First-principles data

[DFT (r2SCAN)] Te at the Σ5 (310)[001] symmetric tilt grain boundary in fcc Ag, substituting on the most compressed Ag site, one solute atom per 1.07 nm² (remark: this method missed its lab check): segregation energy ΔE_seg from a bulk Ag substitutional site (negative if bound) = 0.10 eV